Computed values

Calculations on a surface Ru atom (bonded to 6 Al and 4 Ru, and to Si and Cl of the adsorbate; 0.2 Å above the adsorbate-free surface's top heavy atom; one of 2 alike) beside reacted SiMe2Cl2 (split into C2H6Si (on Ru) and 2 × Cl (on Al and Ru)) on clean RuAl(110) slab (adsorbate coverage of 1.00 per nm²) with r²SCAN on r²SCAN+rVV10 geometries (remark: other products may be lower) yield a Bader charge on Ru in the ground state of -1.59 e and a Ru Bader charge (core-hole state, incl. hole charge) of -1.46 e. With r²SCAN, we obtain for alpha-beryllia a separation between the beryllium atom and each of its 3 nearest oxygen atoms of 1.64 Å, a Be–O bond-stretching force constant (3 nearest O neighbours) of 5.0 eV/Å², a Be–O distance (4th nearest O atom) of 1.65 Å and a Be–O stretching force constant for the 4th nearest O atom of 4.6 eV/Å².